Relaxed structures from a DFT study of Ir(C2H4)2(acac) adsorbed on Ir(211) precovered with 2.2 Si per nm²

They can include metastable forms and reference structures, such as a clean host or a free molecule. Learned potentials proposed many of the starting structures, and made any amorphous part.

A slab (C9H15Ir121O2Si4), relaxed in rev-vdW-DF2 with the first 60 atoms held:
151
Lattice="13.643 0 0 -2.7286 13.3674 0 0 0 27.5" pbc="T T F"
Ir 6.822 0 6
Ir -0.273 1.337 6
Ir 6.276 2.674 6
Ir -0.819 4.01 6
Ir 5.73 5.347 6
Ir -1.364 6.684 6
Ir 5.184 8.02 6
Ir -1.91 9.357 6
Ir 4.639 10.694 6
Ir -2.456 12.031 6
Ir 2.183 0.446 6.788
Ir 8.732 1.782 6.788
Ir 1.637 3.119 6.788
Ir 8.186 4.456 6.788
Ir 1.091 5.792 6.788
Ir 7.64 7.129 6.788
Ir 0.546 8.466 6.788
Ir 7.094 9.803 6.788
Ir 0 11.139 6.788
Ir 6.549 12.476 6.788
Ir 11.187 0.891 7.575
Ir 4.093 2.228 7.575
Ir 10.642 3.565 7.575
Ir 3.547 4.901 7.575
Ir 10.096 6.238 7.575
Ir 3.002 7.575 7.575
Ir 9.55 8.912 7.575
Ir 2.456 10.248 7.575
Ir 9.004 11.585 7.575
Ir 1.91 12.922 7.575
Ir 0 0 8.363
Ir 6.549 1.337 8.363
Ir -0.546 2.674 8.363
Ir 6.003 4.01 8.363
Ir -1.091 5.347 8.363
Ir 5.457 6.684 8.363
Ir -1.637 8.02 8.363
Ir 4.912 9.357 8.363
Ir -2.183 10.694 8.363
Ir 4.366 12.031 8.363
Ir 9.004 0.446 9.151
Ir 1.91 1.782 9.151
Ir 8.459 3.119 9.151
Ir 1.364 4.456 9.151
Ir 7.913 5.792 9.151
Ir 0.819 7.129 9.151
Ir 7.367 8.466 9.151
Ir 0.273 9.803 9.151
Ir 6.822 11.139 9.151
Ir -0.273 12.476 9.151
Ir 4.366 0.891 9.938
Ir 10.914 2.228 9.938
Ir 3.82 3.565 9.938
Ir 10.369 4.901 9.938
Ir 3.274 6.238 9.938
Ir 9.823 7.575 9.938
Ir 2.729 8.912 9.938
Ir 9.277 10.248 9.938
Ir 2.183 11.585 9.938
Ir 8.732 12.922 9.938
Ir 6.804 -0.001 10.7
Ir 13.345 1.33 10.658
Ir 6.246 2.679 10.688
Ir 12.804 4.006 10.703
Ir 5.714 5.326 10.677
Ir 12.246 6.692 10.698
Ir 5.162 8.015 10.697
Ir 11.707 9.34 10.694
Ir 4.614 10.681 10.669
Ir 11.166 12.03 10.704
Ir 2.15 0.441 11.487
Ir 8.705 1.772 11.486
Ir 1.598 3.117 11.481
Ir 8.157 4.438 11.469
Ir 1.059 5.784 11.487
Ir 7.605 7.126 11.502
Ir 0.499 8.462 11.48
Ir 7.073 9.778 11.509
Ir -0.035 11.141 11.48
Ir 6.511 12.472 11.483
Ir 11.177 0.894 12.266
Ir 4.107 2.246 12.305
Ir 10.641 3.572 12.266
Ir 3.535 4.893 12.268
Ir 10.09 6.238 12.3
Ir 2.993 7.573 12.25
Ir 9.559 8.915 12.269
Ir 2.458 10.258 12.268
Ir 9.009 11.582 12.255
Ir 1.885 12.931 12.257
Ir 0.018 0.035 13.091
Ir 6.558 1.39 13.103
Ir -0.527 2.628 13.077
Ir 6.019 4.016 13.093
Ir -1.081 5.387 13.096
Ir 5.439 6.638 13.062
Ir 4.922 9.426 13.069
Ir -2.162 10.664 13.101
Ir 4.378 12.012 13.076
Ir -1.633 8.015 13.164
Ir 1.958 1.809 13.816
Ir 8.486 3.144 13.803
Ir 7.874 5.766 13.818
Ir 0.845 7.159 13.816
Ir 0.272 9.799 13.797
Ir 6.857 11.158 13.816
Ir 8.933 0.43 13.918
Ir 1.302 4.426 13.904
Ir -0.294 12.465 13.92
Ir 7.263 8.455 13.988
Ir 10.881 2.193 14.536
Ir 2.696 8.931 14.544
Ir 9.229 10.253 14.537
Ir 2.149 11.561 14.543
Ir 8.685 12.931 14.539
Ir 4.329 0.875 14.55
Ir 3.844 3.589 14.598
Ir 10.37 4.882 14.625
Ir 3.18 6.197 14.572
Ir 9.666 7.543 14.649
H 11.424 7.947 14.831
Si 12.642 3.917 15.039
Si 4.897 7.969 14.982
Si 3.877 13.299 15.048
Si 10.936 11.988 15.06
Ir 7.557 6.946 16.203
C 4.67 4.618 16.431
C 4.2 6.047 16.414
O 5.274 7.09 16.414
C 9.528 6.705 16.577
H 7.061 2.369 16.684
C 10.021 5.318 16.674
C 6.02 4.226 16.816
O 7.051 4.958 16.89
H 3.96 4.011 17.025
H 9.273 4.58 16.996
H 5.352 2.188 17.187
H 6.709 9.363 17.188
C 6.248 2.813 17.282
H 10.935 5.234 17.278
H 9.974 7.419 17.292
C 7.559 8.721 17.434
H 8.526 9.231 17.391
H 2.892 7.41 17.482
H 2.414 5.695 17.584
C 3.271 6.383 17.569
H 6.589 2.839 18.329
C 7.382 7.587 18.268
H 3.823 6.285 18.523
H 6.386 7.337 18.637
H 8.212 7.211 18.87

A slab (C9H15Ir121O2Si4), relaxed in rev-vdW-DF2 with the first 60 atoms held:
151
Lattice="13.643 0 0 -2.7286 13.3674 0 0 0 27.5" pbc="T T F"
Ir 6.822 0 6
Ir -0.273 1.337 6
Ir 6.276 2.674 6
Ir -0.819 4.01 6
Ir 5.73 5.347 6
Ir -1.364 6.684 6
Ir 5.184 8.02 6
Ir -1.91 9.357 6
Ir 4.639 10.694 6
Ir -2.456 12.031 6
Ir 2.183 0.446 6.788
Ir 8.732 1.782 6.788
Ir 1.637 3.119 6.788
Ir 8.186 4.456 6.788
Ir 1.091 5.792 6.788
Ir 7.64 7.129 6.788
Ir 0.546 8.466 6.788
Ir 7.094 9.803 6.788
Ir 0 11.139 6.788
Ir 6.549 12.476 6.788
Ir 11.187 0.891 7.575
Ir 4.093 2.228 7.575
Ir 10.642 3.565 7.575
Ir 3.547 4.901 7.575
Ir 10.096 6.238 7.575
Ir 3.002 7.575 7.575
Ir 9.55 8.912 7.575
Ir 2.456 10.248 7.575
Ir 9.004 11.585 7.575
Ir 1.91 12.922 7.575
Ir 0 0 8.363
Ir 6.549 1.337 8.363
Ir -0.546 2.674 8.363
Ir 6.003 4.01 8.363
Ir -1.091 5.347 8.363
Ir 5.457 6.684 8.363
Ir -1.637 8.02 8.363
Ir 4.912 9.357 8.363
Ir -2.183 10.694 8.363
Ir 4.366 12.031 8.363
Ir 9.004 0.446 9.151
Ir 1.91 1.782 9.151
Ir 8.459 3.119 9.151
Ir 1.364 4.456 9.151
Ir 7.913 5.792 9.151
Ir 0.819 7.129 9.151
Ir 7.367 8.466 9.151
Ir 0.273 9.803 9.151
Ir 6.822 11.139 9.151
Ir -0.273 12.476 9.151
Ir 4.366 0.891 9.938
Ir 10.914 2.228 9.938
Ir 3.82 3.565 9.938
Ir 10.369 4.901 9.938
Ir 3.274 6.238 9.938
Ir 9.823 7.575 9.938
Ir 2.729 8.912 9.938
Ir 9.277 10.248 9.938
Ir 2.183 11.585 9.938
Ir 8.732 12.922 9.938
Ir 13.342 1.331 10.654
Ir 6.249 2.682 10.684
Ir 12.797 4.007 10.71
Ir 5.711 5.329 10.687
Ir 12.246 6.692 10.695
Ir 5.161 8.014 10.705
Ir 11.708 9.34 10.691
Ir 4.616 10.678 10.68
Ir 11.164 12.024 10.711
Ir 4.075 13.363 10.7
Ir 2.145 0.431 11.482
Ir 8.702 1.77 11.476
Ir 1.592 3.117 11.48
Ir 8.157 4.463 11.478
Ir 1.057 5.78 11.49
Ir 7.612 7.132 11.475
Ir 0.508 8.461 11.474
Ir 7.066 9.801 11.468
Ir -0.031 11.135 11.486
Ir 6.511 12.475 11.482
Ir 11.17 0.891 12.266
Ir 4.101 2.222 12.27
Ir 10.631 3.599 12.292
Ir 3.535 4.896 12.262
Ir 10.097 6.246 12.31
Ir 2.998 7.57 12.255
Ir 9.551 8.911 12.314
Ir 2.471 10.249 12.282
Ir 9.003 11.573 12.268
Ir 1.889 12.916 12.256
Ir 0.011 0.034 13.083
Ir 6.543 1.377 13.093
Ir 13.101 2.631 13.07
Ir 6 4.003 13.12
Ir -1.089 5.397 13.112
Ir 5.45 6.648 13.092
Ir -1.63 8.022 13.122
Ir 4.936 9.369 13.134
Ir -2.162 10.659 13.1
Ir 4.381 11.99 13.095
Ir 1.928 1.793 13.799
Ir 8.46 3.111 13.787
Ir 7.861 5.784 13.777
Ir 0.836 7.159 13.817
Ir 7.362 8.458 13.813
Ir 0.28 9.776 13.804
Ir 6.846 11.158 13.792
Ir 8.924 0.43 13.913
Ir 1.297 4.427 13.935
Ir -0.296 12.458 13.924
Ir 4.316 0.893 14.546
Ir 10.869 2.188 14.537
Ir 3.739 3.546 14.514
Ir 3.197 6.2 14.525
Ir 9.801 7.592 14.54
Ir 2.145 11.558 14.55
Ir 8.687 12.958 14.532
Ir 2.708 8.9 14.559
Ir 9.213 10.271 14.629
Ir 10.301 4.883 14.676
Si 12.618 3.918 15.03
Si 10.977 12.015 15.042
Si 4.918 7.86 15.149
Si 3.854 13.311 15.055
H 6.348 10.226 16.09
Ir 6.939 7.582 16.307
O 7.133 5.33 16.372
O 9.308 7.348 16.529
C 8.446 10.167 16.61
C 8.077 4.569 16.72
C 9.501 4.909 16.728
C 10.067 6.24 16.687
C 7.032 9.623 16.729
H 6.742 2.893 16.768
H 11.952 7.286 16.827
H 8.476 2.454 16.997
H 8.47 11.195 17.013
C 7.698 3.2 17.214
H 9.178 9.565 17.173
H 10.106 4.183 17.282
C 11.384 6.518 17.37
H 11.999 5.613 17.452
H 5.069 6.32 17.845
H 6.666 9.772 17.766
C 5.589 7.274 17.97
H 4.937 8.132 18.15
H 7.566 3.25 18.31
H 11.169 6.902 18.383
C 6.926 7.297 18.438
H 7.433 6.357 18.674
H 7.316 8.172 18.962

A slab (C9H15Ir121O2Si4), relaxed in rev-vdW-DF2 with the first 60 atoms held:
151
Lattice="13.643 0 0 -2.7286 13.3674 0 0 0 27.5" pbc="T T F"
Ir 6.822 0 6
Ir -0.273 1.337 6
Ir 6.276 2.674 6
Ir -0.819 4.01 6
Ir 5.73 5.347 6
Ir -1.364 6.684 6
Ir 5.184 8.02 6
Ir -1.91 9.357 6
Ir 4.639 10.694 6
Ir -2.456 12.031 6
Ir 2.183 0.446 6.788
Ir 8.732 1.782 6.788
Ir 1.637 3.119 6.788
Ir 8.186 4.456 6.788
Ir 1.091 5.792 6.788
Ir 7.64 7.129 6.788
Ir 0.546 8.466 6.788
Ir 7.094 9.803 6.788
Ir 0 11.139 6.788
Ir 6.549 12.476 6.788
Ir 11.187 0.891 7.575
Ir 4.093 2.228 7.575
Ir 10.642 3.565 7.575
Ir 3.547 4.901 7.575
Ir 10.096 6.238 7.575
Ir 3.002 7.575 7.575
Ir 9.55 8.912 7.575
Ir 2.456 10.248 7.575
Ir 9.004 11.585 7.575
Ir 1.91 12.922 7.575
Ir 0 0 8.363
Ir 6.549 1.337 8.363
Ir -0.546 2.674 8.363
Ir 6.003 4.01 8.363
Ir -1.091 5.347 8.363
Ir 5.457 6.684 8.363
Ir -1.637 8.02 8.363
Ir 4.912 9.357 8.363
Ir -2.183 10.694 8.363
Ir 4.366 12.031 8.363
Ir 9.004 0.446 9.151
Ir 1.91 1.782 9.151
Ir 8.459 3.119 9.151
Ir 1.364 4.456 9.151
Ir 7.913 5.792 9.151
Ir 0.819 7.129 9.151
Ir 7.367 8.466 9.151
Ir 0.273 9.803 9.151
Ir 6.822 11.139 9.151
Ir -0.273 12.476 9.151
Ir 4.366 0.891 9.938
Ir 10.914 2.228 9.938
Ir 3.82 3.565 9.938
Ir 10.369 4.901 9.938
Ir 3.274 6.238 9.938
Ir 9.823 7.575 9.938
Ir 2.729 8.912 9.938
Ir 9.277 10.248 9.938
Ir 2.183 11.585 9.938
Ir 8.732 12.922 9.938
Ir 13.344 1.332 10.658
Ir 6.245 2.678 10.687
Ir 12.799 4.009 10.703
Ir 5.712 5.332 10.685
Ir 12.246 6.692 10.693
Ir 5.16 8.015 10.705
Ir 11.707 9.339 10.693
Ir 4.613 10.681 10.678
Ir 11.166 12.026 10.705
Ir 4.072 13.365 10.706
Ir 2.149 0.435 11.483
Ir 8.697 1.768 11.484
Ir 1.595 3.118 11.479
Ir 8.152 4.458 11.486
Ir 1.061 5.78 11.486
Ir 7.603 7.126 11.478
Ir 0.508 8.459 11.475
Ir 7.061 9.789 11.495
Ir -0.031 11.136 11.484
Ir 6.508 12.476 11.482
Ir 11.173 0.89 12.262
Ir 4.096 2.248 12.309
Ir 10.635 3.573 12.255
Ir 3.53 4.903 12.271
Ir 10.1 6.248 12.295
Ir 3.001 7.564 12.254
Ir 9.546 8.906 12.294
Ir 2.472 10.246 12.276
Ir 9.008 11.576 12.256
Ir 1.883 12.933 12.264
Ir 0.009 0.038 13.087
Ir 6.548 1.388 13.101
Ir 13.102 2.628 13.079
Ir 6.023 4.017 13.091
Ir -1.085 5.399 13.1
Ir 5.462 6.651 13.079
Ir -1.632 8.022 13.127
Ir 4.945 9.391 13.137
Ir -2.162 10.657 13.099
Ir 4.381 11.997 13.094
Ir 1.916 1.787 13.796
Ir 8.477 3.132 13.812
Ir 7.897 5.806 13.831
Ir 0.837 7.147 13.812
Ir 0.264 9.782 13.798
Ir 6.857 11.16 13.814
Ir 8.931 0.436 13.91
Ir 1.267 4.422 13.902
Ir 7.363 8.432 13.871
Ir -0.3 12.45 13.919
Ir 4.31 0.88 14.549
Ir 10.865 2.203 14.536
Ir 10.331 4.876 14.533
Ir 2.674 8.903 14.543
Ir 9.234 10.262 14.538
Ir 2.143 11.549 14.544
Ir 8.683 12.939 14.54
Ir 3.762 3.542 14.556
Ir 3.216 6.189 14.571
Ir 9.8 7.564 14.587
Si 10.954 12.014 15.047
Si 12.595 3.939 15.051
Si 4.864 7.943 15.083
Si 3.846 13.315 15.054
H 6.181 4.759 15.879
C 4.099 5.174 16.208
H 3.908 3.975 16.341
Ir 6.537 7.251 16.515
C 5.569 5.383 16.551
C 9.87 7.748 16.755
H 3.393 5.473 17.008
H 10.933 7.899 16.987
C 9.06 8.918 17.14
O 7.803 8.968 17.067
O 8.194 6.068 17.227
C 9.401 6.435 17.205
H 11.417 5.689 17.504
H 5.75 5.004 17.576
H 4.037 8.065 17.574
H 5.28 9.415 17.626
H 10.789 10.16 17.577
H 10.113 4.458 17.677
C 5.09 8.339 17.693
C 10.393 5.505 17.849
H 9.193 10.964 17.811
C 9.75 10.023 17.9
C 5.929 7.525 18.516
H 10.355 5.692 18.938
H 5.522 6.614 18.962
H 9.761 9.724 18.965
H 6.736 7.993 19.085

A slab (C9H15Ir121O2Si4), relaxed in rev-vdW-DF2 with the first 60 atoms held:
151
Lattice="13.643 0 0 -2.7286 13.3674 0 0 0 27.5" pbc="T T F"
Ir 6.822 0 6
Ir -0.273 1.337 6
Ir 6.276 2.674 6
Ir -0.819 4.01 6
Ir 5.73 5.347 6
Ir -1.364 6.684 6
Ir 5.184 8.02 6
Ir -1.91 9.357 6
Ir 4.639 10.694 6
Ir -2.456 12.031 6
Ir 2.183 0.446 6.788
Ir 8.732 1.782 6.788
Ir 1.637 3.119 6.788
Ir 8.186 4.456 6.788
Ir 1.091 5.792 6.788
Ir 7.64 7.129 6.788
Ir 0.546 8.466 6.788
Ir 7.094 9.803 6.788
Ir 0 11.139 6.788
Ir 6.549 12.476 6.788
Ir 11.187 0.891 7.575
Ir 4.093 2.228 7.575
Ir 10.642 3.565 7.575
Ir 3.547 4.901 7.575
Ir 10.096 6.238 7.575
Ir 3.002 7.575 7.575
Ir 9.55 8.912 7.575
Ir 2.456 10.248 7.575
Ir 9.004 11.585 7.575
Ir 1.91 12.922 7.575
Ir 0 0 8.363
Ir 6.549 1.337 8.363
Ir -0.546 2.674 8.363
Ir 6.003 4.01 8.363
Ir -1.091 5.347 8.363
Ir 5.457 6.684 8.363
Ir -1.637 8.02 8.363
Ir 4.912 9.357 8.363
Ir -2.183 10.694 8.363
Ir 4.366 12.031 8.363
Ir 9.004 0.446 9.151
Ir 1.91 1.782 9.151
Ir 8.459 3.119 9.151
Ir 1.364 4.456 9.151
Ir 7.913 5.792 9.151
Ir 0.819 7.129 9.151
Ir 7.367 8.466 9.151
Ir 0.273 9.803 9.151
Ir 6.822 11.139 9.151
Ir -0.273 12.476 9.151
Ir 4.366 0.891 9.938
Ir 10.914 2.228 9.938
Ir 3.82 3.565 9.938
Ir 10.369 4.901 9.938
Ir 3.274 6.238 9.938
Ir 9.823 7.575 9.938
Ir 2.729 8.912 9.938
Ir 9.277 10.248 9.938
Ir 2.183 11.585 9.938
Ir 8.732 12.922 9.938
Ir 13.343 1.333 10.652
Ir 6.245 2.683 10.69
Ir 12.801 4.01 10.699
Ir 5.71 5.341 10.699
Ir 12.251 6.695 10.685
Ir 5.167 8.017 10.713
Ir 11.71 9.341 10.689
Ir 4.62 10.683 10.686
Ir 11.161 12.025 10.708
Ir 4.076 13.363 10.706
Ir 2.141 0.432 11.484
Ir 8.698 1.767 11.467
Ir 1.593 3.122 11.477
Ir 8.15 4.456 11.462
Ir 1.063 5.783 11.483
Ir 7.609 7.135 11.476
Ir 0.51 8.464 11.472
Ir 7.068 9.794 11.517
Ir -0.039 11.138 11.484
Ir 6.516 12.461 11.501
Ir 10.637 3.575 12.244
Ir 11.175 0.878 12.263
Ir 4.099 2.226 12.268
Ir 3.543 4.904 12.265
Ir 10.102 6.254 12.283
Ir 3.006 7.573 12.255
Ir 9.531 8.908 12.311
Ir 2.464 10.258 12.275
Ir 8.991 11.543 12.311
Ir 1.886 12.921 12.255
Ir 0.004 0.041 13.066
Ir 6.545 1.39 13.104
Ir -0.54 2.639 13.063
Ir 6.003 4.014 13.133
Ir -1.081 5.399 13.086
Ir 5.469 6.654 13.137
Ir -1.628 8.03 13.109
Ir 4.919 9.38 13.112
Ir -2.176 10.657 13.11
Ir 4.378 12.006 13.111
Ir 8.948 0.478 13.838
Ir 1.909 1.806 13.794
Ir 8.474 3.135 13.798
Ir 7.902 5.771 13.768
Ir 0.828 7.154 13.808
Ir 0.25 9.783 13.795
Ir 1.292 4.434 13.928
Ir 7.339 8.463 13.884
Ir 6.835 11.19 13.93
Ir -0.312 12.459 13.924
Ir 4.284 0.901 14.541
Ir 10.881 2.211 14.53
Ir 3.727 3.549 14.513
Ir 10.339 4.864 14.517
Ir 3.188 6.209 14.531
Ir 2.666 8.908 14.534
Ir 9.826 7.501 14.565
Ir 9.26 10.221 14.631
Ir 2.123 11.551 14.55
Ir 8.742 12.981 14.551
Si 12.612 3.951 15.042
Si 11.001 12.058 15.031
Si 3.758 13.331 15.051
Si 4.84 7.923 15.159
C 6.496 11.498 16.03
H 5.989 12.474 16.143
H 4.653 10.415 16.185
Ir 6.578 8.537 16.517
H 7.47 11.593 16.54
C 5.668 10.398 16.621
C 9.8 7.364 16.719
C 9.759 8.82 16.747
O 8.659 9.56 16.663
H -1.741 9.178 16.823
O 7.506 6.605 16.869
C 8.732 6.409 17.027
H 10.778 6.993 17.047
H 10.1 4.73 17.208
C 10.982 9.478 17.345
H 10.89 10.57 17.32
H 8.365 4.345 17.491
C 9.151 5.096 17.633
H 5.533 10.632 17.699
H 5.114 6.794 18.035
C 5.237 7.88 18.06
H 4.3 8.444 18.078
H 11.065 9.158 18.398
H 9.312 5.25 18.715
C 6.406 8.44 18.651
H 7.168 7.772 19.061
H 6.374 9.433 19.105
